Computed values

ωB97M-V//ωB97X-D3(BJ) run on gaseous CoF, name: cobalt monofluoride finished: Co 4s share of the extra electron's orbital in the relaxed anion = 75 %, F 2p share of the extra electron's orbital in the relaxed anion = 6 %, share of the extra electron's orbital in the relaxed anion that lies outside the free atoms' occupied shells = 16 %, root-mean-square radius of the extra electron's orbital in the relaxed anion = 2.0 Å
ωB97M-V//ωB97X-D3(BJ) run on gaseous CoO, name: cobalt monoxide (remark: a ground state's spin is unsure) finished: Co 4s share of the extra electron's orbital in the relaxed anion = 56 %, O 2p share of the extra electron's orbital in the relaxed anion = 12 %, Co 3d share of the extra electron's orbital in the relaxed anion = 5 %, share of the extra electron's orbital in the relaxed anion that lies outside the free atoms' occupied shells = 23 %, root-mean-square radius of the extra electron's orbital in the relaxed anion = 2.0 Å